* AgGaSeS (I212121): hybrid DFT (HSE06) (remark: doubtful: it includes the strain energy of another functional's geometry) ΔH_mix relative to AgGaS2 (I-42d) and AgGaSe2 (I-42d) 5.766 meV/atom